compound & case & theory & remark & isotropic ⁶⁹Ga hyperfine coupling a [MHz] & axial ⁶⁹Ga hyperfine coupling b (A∥ = a + 2b) [MHz] \\
\hline
wurtzite GaN & Pt at an interstitial site, charge +3, spin 1/2, about C1 symmetry, nucleus: Ga with 4 N at 1.93 to 1.98 Å, 4.32 Å from the atom with the most spin & r2SCAN on HSE06 geometries & this charge is never the stable one; the isotropic part lacks core polarization; in a test radical the isotropic part was over 25% off the all-electron value & 105 & 16.1 \\